First-principles data

According to r²SCAN+rVV10, CsSc3Sb2Te2 in R-3m has a computed band gap of 0.00 eV.